Calculated properties

bare Cu(111) surface, band of the bend of CH bonded to two C and Ru (mixed with the C-C stretch of CH bonded to two C and Ru; the 3rd highest in wavenumber of 6 such; 2 modes per cell) at the reacting site after the step RuCp2 → Ru(C5H5)* + C5H5*, supercell cross-section 0.9 nm² by DFT-PBEsol (remark: not checked against measurements; the product may have lower forms) -> infrared intensity (per cell, field normal to the surface) 0.3 km/mol
m-hafnium dioxide, Ta_Hf-Lu_Hf, charge -1, spin 1/2, about C1 symmetry, nucleus: Hf with 7 O at 2.01 to 2.27 Å, 3.39 Å from the atom with the most spin by DFT-HSE06 (remark: hardly checked against measurements for such a metal; the isotropic part lacks core polarization) -> principal ¹⁷⁷Hf hyperfine value (smallest in size) 3.74 MHz, principal ¹⁷⁷Hf hyperfine value (middle in size) 4.63 MHz, principal ¹⁷⁷Hf hyperfine value (largest in size) 5.95 MHz
cubic InAl3P4 (P-43m, No. 215), Sb_In center, alloy with ordered site occupancies by r2SCAN with HSE06 band edges (remark: such peaks were too low in GaN) -> emission peak if radiative (electron capture at charge +2) 0.96 eV
bixbyite In2O3 (Ia-3), Al on In's site next to Si on In's site, charge +1, C1 symmetry, local vibrational mode: the 2nd highest of 8 found about its light atoms, mainly a stretch of O-Si by DFT-r2SCAN (remark: its lab check passed, but had no case like this; the structure may be metastable in r2SCAN; the defect has a further local mode, which wasn't calculated) -> harmonic wavenumber 780 cm-1, harmonic wavenumber (³⁰Si in place of ²⁸Si at the defect's Si) 774 cm-1
H_i in a-In-Mg-O (In:Mg = 5:1), number of atoms: 145, sample index: 1, Fermi level: CBM, reference: ½H2 by DD-PBE0 (remark: a learned potential made the glass; the activation energy is too high, to judge by measurements on In-Ga-Zn oxides) -> lowest formation energy plus long-range migration barrier (charge +1) 0.21 eV
cubic MgZn3Se4 (P-43m, No. 215), Sb_Mg center, alloy with ordered site occupancies by DFT-HSE06 -> distance from the Sb atom to its nearest neighbour, Se (charge +3) 2.53 Å, displacement of the Sb atom from the lattice site (charge +3) 0.01 Å, distance from the Sb atom to its nearest neighbour, Se (charge +2) 2.65 Å, displacement of the Sb atom from the lattice site (charge +2) 0.00 Å, distance from the Sb atom to its nearest neighbour, Se (charge +1) 2.74 Å, displacement of the Sb atom from the lattice site (charge +1) 0.00 Å
monoclinic ZrO2 (P21/c), Ca on Zr's site next to N on O's site, in its lowest form at each charge by DD-r2SCAN (remark: not checked against measurements) -> transition level above valence band (+2/+1) 2.05 eV, pressure coefficient of the transition level's height above the valence band (+2/+1) -22 meV/GPa, pressure coefficient of the transition level's depth below the conduction band (+2/+1) 24 meV/GPa
wurtzite gallium(III) nitride, Li_Ga-Fe_Ga, charge -1, spin 3, about Cs symmetry, nucleus: Ga with 4 N at 1.94 to 1.95 Å, 3.21 Å from the atom with the most spin, mean of 2 alike by DD-PBE0 on HSE06 geometries (remark: a state with opposed spins is lower; not HSE06's ground state) -> quadrupole coupling eQVzz/h of ⁶⁹Ga -2.13 MHz, net spin on the atom (in its Voronoi cell) 0.009 electrons
Cu at the Σ11 (113)[1-10] symmetric tilt grain boundary in bcc Mo, one solute atom per 0.99 nm² by DFT-PBEsol (remark: the same calculation in r2SCAN missed its lab check) -> segregation energy from a substitutional site in bulk Mo (negative if bound) (most stable site) -0.95 eV
wurtzite aluminium nitride, Ti_Al-Be_Al, charge -1, spin 1/2, about Cs symmetry, nucleus: Al with 4 N at 1.85 to 1.90 Å, 3.22 Å from the atom with the most spin, mean of 2 alike by DD-PBE0 on HSE06 geometries (remark: the isotropic part lacks core polarization) -> isotropic ²⁷Al hyperfine coupling a 8.70 MHz, axial ²⁷Al hyperfine coupling b (A∥ = a + 2b) 0.86 MHz
amorphous In-Ga oxide (In:Ga = 3:1), O atom (bonded to 1 In and 2 Ga; 3.04 Å from the defect) at interstitial H (charge +1; as a hydroxyl; nearest metals Ga at 2.4 Å, In at 2.6 Å, In at 2.7 Å, In at 3.4 Å and In at 3.6 Å) by DFT-r2SCAN (remark: such values missed their lab check; a learned potential made the glass) -> quadrupole coupling C_Q of ¹⁷O 4.67 MHz, field-gradient asymmetry η 0.78
rhombohedral IGZO (R3m, No. 160), Gd_In center, ordered model, q = 0, defect density 1e20 cm⁻³, orientational average by HSE06 (partly with r2SCAN force constants) + T-matrix and Boltzmann transport (remark: the same calculation in r2SCAN missed its lab check; the real, disordered material conducts heat much less well) -> lattice thermal conductivity at 300 K (with only the defect's mass change) 23.8 W/(m K), lattice thermal conductivity at 300 K (with only the defect's force-constant change) 23.8 W/(m K)
diamond cubic elemental silicon (Fd-3m, No. 227), Te_Si-Bi_Si, N↑ − N↓ equivalent to 0 μB at q = +3 and 1 μB at q = +2 by DFT-r2SCAN (remark: one charge is never the lowest (negative U); the pair isn't bound at some charges; other motions may carry the capture; one charge would lose its carrier to a band; such barriers missed their lab check, and real ones can be far lower) -> Marcus capture barrier (electron capture at charge +3) 0.98 eV
the gas-phase protolysis MoHCp2F + HF → MoCp2F2 + H2 by ωB97M-V//ωB97X-D3(BJ) (remark: this method missed its lab check on transition metals' reaction enthalpies) -> reaction enthalpy at 298 K -13.1 kJ/mol, Gibbs energy of reaction at 100 °C and 1 bar -2.3 kJ/mol, Gibbs energy of reaction at 200 °C and 1 bar 0.4 kJ/mol, Gibbs energy of reaction at 300 °C and 1 bar 2.9 kJ/mol, Gibbs energy of reaction at 400 °C and 1 bar 5.2 kJ/mol
orthorhombic silicon carbodiimide nitride (Aea2, No. 41), Co_i center by DD-RSH-CAM (remark: a lower state may be missing; this method missed its lab check on levels) -> emission width at 300 K (electron capture at charge +2) 0.71 eV
(100) surface of β-ZrF4 with one ZrF4 unit added, ligand transfer F* + SOCl2 → Cl* + SOFCl, which hands Cl to the added Zr atom (originally bonded to 6 F), 1.54 nm^2 surface supercell by r2SCAN+rVV10 (remark: this method missed its lab check on barriers; a higher saddle may lie on the way; the barrier may be largely the molecule's release from another site) -> activation barrier (from the adsorbed state) 1.27 eV, transition-state energy (relative to the separated reactants) 0.27 eV, reverse barrier (from the adsorbed products) 0.45 eV, overall barrier (largest rise from any state to a later one, desorption included) 1.27 eV